- initially clean rutile SnO2(110) with 7.0 adsorbed HBr molecules per nm², in-plane supercell area: 1.29 nm2: r2SCAN+rVV10 (remark: a rebuilt layer, which a real surface needn't reach; from a provisional projection; sensitive to the slab's thickness) ⟨ICOHP⟩ of intact Sn–O back bonds, before modification, surface Sn sites taking up 1 added Br -4.54 eV, back-bond strength as mean ICOHP after modification, intact Sn–O bonds of surface Sn bonded to 1 added Br -4.66 eV
- SrTiO3(001) (tetragonal, TiO2-terminated), bare before adsorption of 0.8 HCl per nm², in-plane supercell area: 1.21 nm2: r2SCAN+rVV10 (remark: from a provisional projection) ⟨ICOHP⟩ of intact Ti–O back bonds, before modification, surface Ti sites taking up 1 added Cl -4.84 eV, back-bond strength as mean ICOHP after modification, intact Ti–O bonds of surface Ti bonded to 1 added Cl -3.96 eV
- α-quartz SiO2(10-10) with 7.6 vicinal silanols per nm², after replacing 0.8 OH per nm² by F, 1.31 nm² cell: r2SCAN+rVV10 (remark: from a provisional projection) ⟨ICOHP⟩ of intact Si–O back bonds, before modification, surface Si sites taking up 1 added F -9.13 eV, back-bond strength as mean ICOHP after modification, intact Si–O bonds of surface Si bonded to 1 added F -9.33 eV